DFT results

When interstitial oxygen adjacent to a niobium-on-zirconium substitution in baddeleyite (zirconium(IV) oxide) (charge 0, spin 1/2, about C1 symmetry, nucleus: Zr with 8 O at 2.05 to 2.38 Å, 2.19 Å from the atom with the most spin) is calculated with PBEsol on HSE06 geometries (remark: this charge is never the stable one), the quadrupolar coupling constant of ⁹¹Zr is 21.2 MHz and the spin density integrated over the atom's Voronoi cell is -0.011 electrons.